[HSE06@PBE] InAlPAs (R3m), +1% biaxial strain in the (10-10) plane: calculated bandgap = 1.32 eV
[LDA (VWN)] CdHg3Zn2O6 (P3m1): calculated bandgap = 0.00 eV